| formula | symmetry | system | theory | remark | result |
|---|---|---|---|---|---|
| amorphous Ga2O3 | - | O atom (neighbours Ga at 1.82 Å (which has 4 O), Ga at 1.92 Å (5 O), Ga at 1.98 Å (4 O); 2.71 Å from the defect) at an O vacancy holding one H (charge +1; as H on metal; the missing O was bonded to 3 Ga; nearest metals Ga at 1.8 Å, Ga at 2.0 Å, Ga at 2.9 Å, Ga at 3.0 Å and Ga at 3.4 Å) | LAK ΔSCF on r2SCAN geometries | not checked against measurements; a learned potential made the glass; without the cell's charged background, about 0.2 eV higher per unit of positive charge | O 1s core-level binding energy shift relative to the O average in the defect-free film 0.12 eV |
| Sc$_2$Ni$_2$Sn | P4/mbm | relaxed using the r2SCAN functional | LAK | - | ballistic conductance per unit area across the (001) plane 0.811 ×10¹⁵ S/m²; ballistic conductance per unit area across the (100) plane 0.425 ×10¹⁵ S/m²; ballistic conductance per unit area across the (110) plane 0.397 ×10¹⁵ S/m²; ballistic conductance per unit area across the (101) plane 0.794 ×10¹⁵ S/m²; ballistic conductance per unit area across the (111) plane 0.763 ×10¹⁵ S/m² |
| Al(C$_2$H$_5$)$_2$F on the Al/Rh-terminated (110) surface of RhAl | - | - | rev-vdW-DF2 | - | change in zero-point energy upon adsorption 0.02 eV; Bader charge on the adsorbate (net) 0.08 e; adsorption-induced work function change at a coverage of one adsorbate per 1.01 nm² -0.39 eV; harmonic ν$_{max}$ of the adsorbate 2983 cm^-1 |
| the reaction cyclo[CH(Si)CHCHCHCH]* → (Cp)* + Si* on Si-terminated NbSi2(10-12) | - | - | rev-vdW-DF2 | not checked against measurements | reaction energy with each species adsorbed separately 0.25 eV |
| neutral loss of NH$_3$ on electron ionization of gaseous InCl$_3$(NH$_3$) (products: InCl$_3$⁺ + NH$_3$ + 2 e⁻) | - | - | B2GP-PLYP-D3(BJ)//ωB97X-D3(BJ) | not checked against measurements | thermochemical threshold E$_{th}$(0 K) 12.24 eV |
| gas-phase dissociative electron attachment e⁻ + AlMe2(OAc) → AlMe(OAc) + CH3⁻ | - | - | CCSD(T)//ωB97X-D3(BJ) | not checked against measurements | thermochemical threshold E$_{th}$(0 K) 3.65 eV |
| bond cleavage in Mo(NH$_2$)(CO)$_2$* yielding Mo(NH)(CO)$_2$* and H* on the Mo/N-terminated (001) facet of β-phase Mo$_2$N | - | - | r2SCAN+rVV10//rev-vdW-DF2 | this method puts whole depositions too far uphill; the surface itself rearranges | reaction energy with each species adsorbed separately 0.46 eV |
| amorphous Al2O3 on amorphous In3GaZn2O8 | - | model's 48 O atoms bonded to three Al in the amorphous Al2O3 in a stack | PBEsol on HSE06 geometries | atoms' shifts narrowly missed their lab check; one small model of the interface; includes this model's interface dipole | mean initial-state O 1s core-level shift (CLS), referenced to the average BE inside the a-In$_3$GaZn$_2$O$_8$ -0.47 eV; lowest initial-state contribution to the oxygen 1s chemical shift from the mean peak position inside the amorphous In$_3$GaZn$_2$O$_8$ -1.57 eV; max. initial-state O 1s BE shift (vs. mean BE inside the a-In$_3$GaZn$_2$O$_8$) 0.27 eV |
| freestanding (11-20)-oriented film of wurtzite GaN (P63mc, 10 cation layers thick) | - | H$_2$O adsorbed on both faces, 1 per 29 Å² on each | r2SCAN+rVV10 | not checked against measurements; sensitive to the arrangement of H | magnitude of the vacuum-level step across the film 0.00 eV; ionisation potential shift relative to the clean slab (measured from the bulk valence band maximum, averaged over the two faces) 0.85 eV |
| a-InGaZnO (In:Ga:Zn = 1:3:2) | - | O atom (bonded to 2 Ga and 2 Zn; to 2 Ga and 1 Zn without the defect; 3.83 Å from the defect) at interstitial H (charge -1; as H on metal; nearest metals Ga at 1.6 Å, Zn at 2.0 Å, Ga at 2.6 Å, Ga at 2.9 Å and Ga at 3.0 Å) | r2SCAN | such values missed their lab check; a learned potential made the glass; usually not the lowest form at this charge; the sign means little, as η is near 1 | ¹⁷O quadrupolar coupling constant C_Q -3.61 MHz; quadrupole asymmetry parameter η 0.91 |
| monoclinic (P21/c) ZrO2 with Cr on 6.25% of the cation sites and compensating vacancies on 1.56% of the O sites | - | stress-free, one quasi-random Zr30Cr2O63 cell | r2SCAN+rVV10 | - | effective number of nearest neighbors of Cr 5.3; average length of bonds to Cr 1.998 Å; effective number of nearest neighbors of Zr 6.6; average length of bonds to Zr 2.136 Å; effective number of nearest neighbors of O 3.4; average length of bonds to O 2.129 Å |
| MgO(111) pre-hydroxylated to 13.1 bridging OH/nm², with 13.1 OH/nm² subsequently displaced by Cl | - | 0.92 nm² surface cell | r2SCAN+rVV10 | a rebuilt layer, which a real surface needn't reach | mean Bader charge of added Cl bonded to 3 Mg -0.88 e; average Cl-Mg distance for added Cl with 3 bonded Mg neighbors 2.526 Å |
| C2H6 adsorbed on fluorinated monoclinic HfO2(-111), with 18.3 F per nm² | - | coverage 0.76 per nm², intact | r2SCAN+rVV10 | the surface is metastable, as it has a lower form | surface distortion energy 0.02 eV; energy cost of distorting the adsorbate from its free geometry to its adsorbed geometry 0.01 eV; interaction energy of adsorbate and substrate frozen in their adsorbed geometries -0.30 eV; ΔE$_c$,nl on adsorption (nonlocal dispersion term) -0.19 eV |
| a free-standing (101) film of 12 cation layers cut from polar orthorhombic (Pca21) Hf0.5Zr0.5O2 | - | polar axis c, Hf and Zr in alternate planes, with 1 × (F⁻ added on the positive face and O replaced by F on the negative face) per 37 Å² cell | r2SCAN+rVV10 | not checked against measurements | cation layer 7–8 spacing (numbering from the +P face) 1.812 Å; cation layer 8–9 spacing (numbering from the +P face) 1.829 Å; cation layer 9–10 spacing (numbering from the +P face) 1.788 Å; cation layer 10–11 spacing (numbering from the +P face) 1.915 Å; cation layer 11–12 spacing (numbering from the +P face) 1.651 Å |
| 3-atom In cluster on Ru(0001), with a full layer of H in fcc hollows | - | lowest-energy 3D or upright configuration | r2SCAN+rVV10 | - | shortest intracluster In–In distance 3.06 Å; closest contact with a surface H atom 2.14 Å; q$_B$(cluster) 1.10 e; μ$_{spin}$(cluster), Hirshfeld 0.0 μ_B; energy to detach the cluster from the support with its shape held frozen (positive if bound) 4.01 eV |
| Lu6Ni2Ga | Immm | r2SCAN structure, axes a < b < c | r2SCAN + spin-orbit coupling | - | ballistic conductance per unit area across the (111) plane 0.209 ×10¹⁵ S/m² |
| hydroxylated α-cristobalite SiO$_2$(101) (single silanols, 4.9 OH/nm²) | - | O atom (in C6H18N3O3Sn; bonded to O and C; accepting an H bond from O) of the adsorbed product of the step O-Sn(NMe2)3* + O3 → O-Sn(NMe2)2(NMeCH2-OOOH)* (earlier: Sn(NMe2)4 binds at O-H and loses NMe2 as HNMe2), 0.61 nm⁻² coverage | PBEsol ΔSCF on r2SCAN+rVV10 geometries | not checked against measurements; the product may have lower forms; less sure, as electrons probably drifted into a level that the hole pulls down | O 1s core-level shift with respect to O bound to another O in gaseous O$_3$ -2.49 eV |
| an O vacancy near the interface of amorphous Al2O3 on amorphous InGaZnO4 | - | 0.7 Å into the amorphous InGaZnO4 from interface 2, at a site bonded to 1 Al + 1 Ga + 1 In | r2SCAN | one site in one model; not converged with the cell's size; a lower structure may be missing; the same calculation in HSE06 missed its lab check | effective correlation energy U_eff at charge state +1 -2.18 eV |
| O_i in the W(110)-electrode/amorphous Al$_2$O$_3$/W(110)-electrode stack with 6.2 nm⁻² of excess O | - | 1.3 Å from the outermost atomic plane of the electrode at interface 2, 8.8×10¹³ cm⁻² | PBEsol | one site in one model | ΔN$_{Bader}$ of the electrode due to the defect (positive for electrons gained) -1.04; oxygen Bader charge -1.31 e |
| gas-phase reaction Ni(dmap)2 + HF → NiF(dmap) + Hdmap | - | dmap: 1-dimethylamino-2-propoxo | PBE0-D3(BJ) | a ground state's spin is unsure | absolute value of the TS imaginary frequency 124 cm^-1; R$_{TS}$(F-H) for bond breaking 1.390 Å; R$_{TS}$(Ni-O) for bond breaking 2.118 Å; forming O-H bond length in the transition state 1.043 Å; forming Ni-F bond length in the transition state 2.145 Å |
| NaCl-type MgO with 2 Be substituted for Mg per 16 formula units | - | one quasi-random cell, (001) film clamped to the lattice of VN, space group P1, pseudocubic axes a ≤ b, single domain at 0 K and fixed strain | LDA | not checked against measurements; r2SCAN+rVV10 missed a lab check of how strain shifts anatase's soft mode; r2SCAN+rVV10 misses the rise in permittivity seen in real (Be,Mg)O films | out-of-plane ΔP at 1 MV/cm (softer polarity) 0.95 μC cm⁻²; ESD (1 MV/cm, field normal to film, softer sense) 0.47 J/cm³ |
| amorphous GaZnO_x (Ga/Zn = 1/2) | - | O atom (bonded to 4 Zn at 1.94 to 2.06 Å), melt-quench model no. 2, without defects | r2SCAN with semicore states | such values missed their lab check; a learned potential made the glass | ¹⁷O quadrupolar coupling constant C_Q -2.29 MHz |
| SiSiSi/Mo(321) adsorption system | - | - | RPBE//rev-vdW-DF2 | the same calculation in rev-vdW-DF2 missed its lab check; an adsorbate's atoms are at most weakly bonded to each other | ΔE$_f$ [SiH$_4$(g)/H$_2$(g) reference] -4.31 eV |
| gas-phase electron-impact dissociative ionization AuH + e⁻ → H⁺ + Au + 2e⁻ | - | - | B2GP-PLYP-D3(BJ)//ωB97X-D3(BJ) | not checked against measurements | thermochemical threshold E$_{th}$(0 K) 16.53 eV |